formula	symmetry	method	magnon velocity from linear response [km/s]
VSiO3	R-3	r²SCAN linear response	90.5